DFT results

- H loss from adsorbed CH3OH to give CH3O* and H* on Ru(0001) after preadsorption of 1.9 C5H5 per nm², 1.59 nm² cell: optB88-vdW//rev-vdW-DF2 (remark: the same calculation in rev-vdW-DF2 missed its lab check on clean surfaces' barriers; the clean surface's cell may differ in width) energy of the transition state less that on the clean surface, both relative to the gas -0.11 eV